With HSE06 hybrid DFT, we obtain for the (100) facet of Zn$_2$AgMg (space group No. 119) (8.2 Å slab) a density of states within about 0.2 eV of the Fermi energy of 0.269 states/eV per atom.